compound  system  functional  remark  result
amorphous MoO3 with 4.1 OH per nm² (a model of molybdenum's native oxide), carrying the product of Ru(dmbd)(CO)3 → Ru(dmbd)(CO)2* + CO  reaction Ru(dmbd)(CO)2* + H2 → Ru(dmbd)(CO)(H2)* + CO, surface cell area 1.46 nm², p = 10 Pa  transition-state theory on rev-vdW-DF2//r2SCAN+rVV10  not checked against measurements; from a constrained structure, not a true saddle; its electronic state is in doubt; one patch of a glass that a learned potential made; the precursor's own reaction is doubtful; with estimated vibrations  log10 of the rate constant of the reaction from the adsorbed state in s⁻¹ (250 °C) 2.1
clean (110) surface of tungsten  H2O adsorbed on a full inhibitor layer of butyltrihydroxysilane (bound by Si(nBu)(OH)3 → SiC4H11O3* + ½ H2; 5.4 per nm²), A = 1.48 nm² per cell  optB88-vdW//r2SCAN+rVV10  r2SCAN+rVV10 missed its lab check on layers' densities and losses; includes a rearrangement of the surface  molecular adsorption energy (negative if bound) -0.67 eV